DFT results

We ran r2SCAN+rVV10 on C10H8ClN3O4 (space group P-1, #2) and found that its energy separation ΔE to the next valence band is 0.07 eV.
We ran r2SCAN on Sc5Bi3 (space group P63/mcm) and found that its D(E_F) with spin-orbit interaction is 0.63 per eV per atom.
We ran r2SCAN+U on Li3FeV(P2O7)2 (space group P1, #1) and found that its local magnetic moment on Fe is 3.41 μ_B and its local magnetic moment on V is 1.56 μ_B.
We ran r2SCAN on Na3CeSb2S6 (space group C2/m, #12) and found that its conduction-band density-of-states effective mass is 2.7 mₑ, its conduction-band effective DOS at 300 K is 1.1e+20 per cm³, its splitting between the lowest CB and the next like-spin CB is 0.08 eV, its separation between E_c↑ and E_c↓ is 0.05 eV, its hole density-of-states effective mass is 23 mₑ and its N_v at 300 K is 2.9e+21 per cm³.
We ran r2SCAN+U on Mn2VO3(PO4) (space group Cm, #8) and found that its K_0 is 94 GPa.
We ran r2SCAN+rVV10 on KLiSbCl6 (space group P-31c, #163) and found that its calculated min. direct gap is 2.00 eV and its calculated band gap in the presence of spin-orbit coupling is 0.27 eV.
When C5H9N9O2S (space group P-1, #2) is calculated with r2SCAN+rVV10 shifted to the HSE06 gap, the 589 nm refractive index along an indicatrix axis inclined at 43° to a is 1.53, the refractive index at 20° from [001] at a wavelength of 589 nm is 1.86 and the refractive index at 589 nm in a direction 38° from the b axis is 2.00.
When Pd5Au6Zn (space group Cmmm) is calculated with r2SCAN, the K_0 is 164 GPa.
We ran r2SCAN on Na3Pa2ZrSe6 (space group C2/m, #12) and found that its Pa spin moment magnitude (with SOC) is 1.19 μ_B and its Zr spin moment magnitude (with SOC) is 0.71 μ_B.
When β-Zn2V2O7 is calculated with r2SCAN, the electron mass 27° off the ab-plane normal is 1.4 mₑ, the effective electron mass at 27° to the a direction is 1.9 mₑ and the electron m* (∥ b) is 4.3 mₑ.
When NaLaEuH6 (space group P3, #143) is calculated with r2SCAN shifted to the HSE06 gap, the refractive index n (λ → ∞) is 2.18, the ε_∞ is 4.73, the refractive index at a wavelength of 589 nm is 2.46, the Δn(λ → ∞) is 0.008, the Δn at 589 nm is 0.271 and the photon energy hν at the 1 per micron onset of direct absorption is 1.80 eV.
When Co3Zn2 (space group R-3m, #166) is calculated with r2SCAN, the cell volume per atom is 11.8 Å³/atom.
When ZrNiGe (space group P2_1/m, #11) is calculated with r2SCAN, the Ni–Ge nearest-neighbor distance is 2.41 Å and the Zr–Ge nearest-neighbor distance is 2.70 Å.
When La7Zn (space group Fm-3m, #225) is calculated with r2SCAN, the mean net atomic charge of La from Bader analysis is 0.18 e and the mean net atomic charge of Zn from Bader analysis is -1.23 e.
When SrEuCu2Se2F2 (space group P4mm) is calculated with r2SCAN, the E_form is -2.23 eV/atom.
When CaMoN3 (space group C2/m) is calculated with r2SCAN, the rate of change of the band gap with pressure is 7.7 meV/GPa, the calculated band gap volume deformation potential is -0.84 eV, the calculated volume deformation potential of the minimum direct band gap is -1.13 eV and the modulus of hydrostatic compression is 109 GPa.